compound; symmetry; system; theory; remark; reciprocal of the direction-averaged inverse hole effective mass [m₀]
ScLaGeN2O2; P3m1, No. 156; -; hybrid DFT (HSE06); doubtful; 1.510
I2Br; C2, No. 5; +0.5% uniaxial strain parallel to [100]; GLLB-SC; doubtful; 1.027
ordered LiBr0.5I0.5; P4/mmm, No. 123; -; DFT-PBEsol; doubtful; 0.836
CH4N2Se; P-421m; +2% biaxial strain in the (001) plane; rVV10; doubtful; 2.187
AsNS2Cl6; Immm, No. 71; -; rev-vdW-DF2; doubtful; 1.232
SnTi2Pb3O9; Cm, No. 8; -4.5% uniaxial strain parallel to [001]; AM05; -; 0.610
C5H7N11O6; P-1; at 1 GPa; r2SCAN+D4; doubtful; 8.099
Zn3Cd2Mg2S7; Cm, No. 8; -; AM05; -; 0.485
PtZr3S8; P-3m1, No. 164; -; vdW-DF-cx; -; 1.191
C6H5BrN2; P-1; -; HISS; doubtful; 3.734
C14H24Si2; C2/m; at 1.5 GPa; AK13; doubtful; 4.149
delafossite InAgO2; -; ε_biax = -2% in the (11-20) plane; GAM; doubtful; 1.590